1. TlAg3Te2 (Pmn21): DFT (PBE) magnetic moment 0.00 Bohr magnetons per atom
2. trigonal Bi5Br9F6 (P3, no. 143): DFT (PBE) magnetic moment 0.00 Bohr magnetons per atom
3. trigonal Cr2Mn3Se6 (P-3m1, no. 164): r2SCAN+rVV10 (remark: the magnetic order is undecided) magnetic moment 1.00 Bohr magnetons per atom
4. Mn2Fe4Ir3Pt3 (P4/mmm): DFT (PBE) magnetic moment 0.00 Bohr magnetons per atom
5. α-ZrNI (Pmmn): r2SCAN+rVV10 magnetic moment 0.00 Bohr magnetons per atom
6. K2SrSmH6 (P4/nmm): DFT (PBE) (remark: 4f moments left out) magnetic moment 0.00 Bohr magnetons per atom
7. cubic Zr3LuC (Pm-3m, no. 221): DFT (r2SCAN) magnetic moment 0.00 Bohr magnetons per atom
8. tetragonal BeRu4Hf2As (P4/mmm, no. 123): DFT (r2SCAN) magnetic moment 0.00 Bohr magnetons per atom
9. cubic In3Ba3Ge20 (Pm-3n, no. 223): DFT (PBEsol) magnetic moment 0.00 Bohr magnetons per atom
10. high-temperature V3O5 (C2/c, no. 15): r2SCAN+U magnetic moment 0.00 Bohr magnetons per atom
11. Rb3GdO3 (P213): DFT (r2SCAN) (remark: the magnetic order is undecided) magnetic moment 1.00 Bohr magnetons per atom
12. hexagonal Pb2Rh3Sr (P6/mmm, no. 191): DFT (r2SCAN) magnetic moment 0.00 Bohr magnetons per atom
13. tetragonal FeLaAsO: DFT (r2SCAN) magnetic moment 0.00 Bohr magnetons per atom
14. trigonal Th2BiON (P3m1, no. 156): r2SCANh magnetic moment 0.00 Bohr magnetons per atom
15. monoclinic LiBF4 (Cc, no. 9): PBE0 magnetic moment 0.00 Bohr magnetons per atom
16. orthorhombic ZrB (Pmmm, no. 47): DFT (PBE) magnetic moment 0.00 Bohr magnetons per atom
17. SrNi3O6 (Cmcm): r2SCAN+rVV10 magnetic moment 0.00 Bohr magnetons per atom
18. hexagonal BeMg3Y3Si2 (P-62m, no. 189): DFT (r2SCAN) magnetic moment 0.06 Bohr magnetons per atom
19. orthorhombic MnCu2O4 (Pmmn, no. 59): DFT (r2SCAN) magnetic moment 0.00 Bohr magnetons per atom
20. tetragonal Co6TaTi2Ge3 (I4/mmm, no. 139): DFT (r2SCAN) magnetic moment 0.58 Bohr magnetons per atom
21. tetragonal VTiLi2O5 (P4/nmm, no. 129): r2SCAN+U (remark: the magnetic order is undecided) magnetic moment 0.00 Bohr magnetons per atom
22. double perovskite Ba2CdWO6 (Fm-3m): r2SCANh magnetic moment 0.00 Bohr magnetons per atom
23. orthorhombic FeCl3 (Pnnm, no. 58): r2SCAN+U+rVV10 magnetic moment 0.00 Bohr magnetons per atom
24. tetragonal Ir3Ni4Re (P-4m2, no. 115): DFT (PBE) magnetic moment 0.00 Bohr magnetons per atom